{"compound": "BaMnFeAs2 (100)", "space_group": "I-4m2", "system": "3.9 Å film", "method": "DFT-PBEsol", "work function [eV]": 3.98}
{"compound": "MgYPd (001)", "space_group": "Pnma", "system": "4.3 Å film", "method": "DFT-HSE06", "remark": "doubtful", "work function [eV]": 2.61}
{"compound": "Zr3RuO", "space_group": "Cmcm", "system": "(110) surface, 12.6 Å film", "method": "DFT-r2SCAN", "work function [eV]": 3.32}
{"compound": "Ni2AgAl3 (110)", "space_group": "P4/mmm", "system": "4.1 Å film", "method": "DFT (LDA)", "work function [eV]": 4.56}
{"compound": "Au4Al (100)", "space_group": "I4/m", "system": "10.8 Å film", "method": "DFT-HSE06", "remark": "doubtful", "work function [eV]": 4.97}
{"compound": "Fe2Pd7 (001)", "space_group": "Fmmm", "system": "11.6 Å film", "method": "DFT-PBEsol", "work function [eV]": 4.93}
{"compound": "L12 VPd3 (111)", "system": "6.6 Å film", "method": "DFT-HSE06", "work function [eV]": 4.66}
{"compound": "NbMn2S6", "system": "two-dimensional structure", "method": "MS-B86bl", "work function [eV]": 5.39}
{"compound": "orthorhombic perovskite CaIrO3 (001)", "system": "7.9 Å film", "method": "DFT-r2SCAN", "work function [eV]": 4.66}
{"compound": "HfZrRuRh", "space_group": "F-43m", "system": "(110) surface, 6.9 Å film", "method": "optB88-vdW", "work function [eV]": 4.53}
{"compound": "UPd2Ge2", "space_group": "I4/mmm", "system": "(100) surface, 4.1 Å film", "method": "DFT-PBEsol", "remark": "not the ground state", "work function [eV]": 4.43}
{"compound": "ZrVTe4", "space_group": "P2/m", "system": "two-dimensional structure, 1 layer", "method": "DFT (LDA)", "work function [eV]": 5.07}
{"compound": "RuIr (10-10)", "space_group": "P-3m1", "system": "4.7 Å film", "method": "DFT-r2SCAN", "work function [eV]": 5.21}
{"compound": "Mn2FeCo (11-20)", "space_group": "R3m", "system": "7.3 Å film", "method": "DFT-r2SCAN", "remark": "doubtful", "work function [eV]": 3.90}
{"compound": "TiAgAl2 (100)", "space_group": "I-4m2", "system": "5.8 Å film", "method": "DFT-HSE06", "work function [eV]": 3.99}
{"compound": "MoReS3Te", "space_group": "Pm", "system": "two-dimensional structure, 5 layers", "method": "DFT (LDA)", "remark": "doubtful", "work function [eV]": 4.09}